First-principles data

Calculations on A15 V3Si (Pm-3n, no. 223) with rSCAN (remark: doubtful: it includes the strain energy of another functional's geometry) yield a heat of formation of -0.49 eV/atom. Measurements on V3Si (Pm-3n) find a formation enthalpy of -36.9 kcal/mol (298 K).
With PBE+D3(BJ), we obtain for an atomically thin sheet of VPO3 (bilayer, 180° twist, O on top of O) (remark: doubtful: the cells may be in different spin or electronic states, so their differences needn't come from the stated change) a net spin moment of 0.60 μ_B/atom.